Calculated properties

* alpha-Al2O3 [R-3c], Ga–C defect pair (Ga_Al–C_Al), in its lowest form at each charge: DD-r2SCAN (remark: not checked against measurements) (+3/+2) level relative to the valence band maximum 1.26 eV, pressure coefficient of the energy separation from the VBM up to the (+3/+2) level -15 meV/GPa, pressure coefficient of the (+3/+2) transition level relative to the conduction band, as depth below the CBM 65 meV/GPa